DFT results

Al diffusion along the coincidence interface of Ru(0001) with Si-terminated 3C-SiC(111) (matched at 4:3 surface cells, rotated by 30°, SiC strained by 1.4% and 1.4%) was studied in r²SCAN (remark: this method missed its lab check; an idealized interface), where its Em(Al_Ru–V_Ru) along [21̄1̄0] equals 1.91 eV and its Em(Al_Ru–V_Ru) along [011̄0] equals 1.91 eV.
Within r²SCAN, Al diffusion along the Σ7 (21-30)[0001] symmetric tilt grain boundary in hcp Ru (remark: this method missed its lab check; may depend on the cell's width) is found to have an Em(Al_Ru–V_Ru) along [0001] of 1.82 eV and a migration energy of the Al interstitial or interstitialcy along [45̄10] of 3.39 eV.